monoclinic Cu3 O5 V1 in P2/m, monoclinic by r²SCAN+U (remark: the magnetic order is undecided) → largest site-resolved magnetic moment 0.96 Bohr magnetons, μ_0M_s 0.12 T, absolute spin polarisation at the Fermi level 18 %
antiperovskite Co3ZnC by r2SCAN → largest site-resolved magnetic moment 1.19 Bohr magnetons, μ_0M_s 0.00 T, energetic preference for ferromagnetism over the lowest-lying alternative ordering -32 meV per magnetic atom
hexagonal Co2 Nb1 Te6 in P63/mmc, hexagonal by r2SCAN (remark: the magnetic order is undecided) → largest site-resolved magnetic moment 0.55 Bohr magnetons, μ_0M_s 0.04 T, absolute spin polarisation at the Fermi level 25 %, energetic preference for ferromagnetism over the lowest-lying alternative ordering 0.0 meV per magnetic atom
orthorhombic Li1 Mg1 N8 Ti4 V2 in C222, orthorhombic by r2SCAN → largest site-resolved magnetic moment 1.17 Bohr magnetons, μ_0M_s 0.00 T, absolute spin polarisation at the Fermi level 0.00 %, energetic preference for ferromagnetism over the lowest-lying alternative ordering -125 meV per magnetic atom